Simulation summary

## C<sub>2</sub>GeSi in P3m1
DFT (LDA) results
density of states within about 0.4 eV of the Fermi energy: 0.161 states/eV per atom